Computed values

formula, system, functional, remark, electronic density of states near the Fermi level (within about 0.2 eV) [states/eV per atom]
InPt2Mg, "film, in (100) orientation,, about 8 Å thick ({110} on the underlying tetragonal axes), with Sn for the outermost In", vdW-DF2, doubtful, 0.322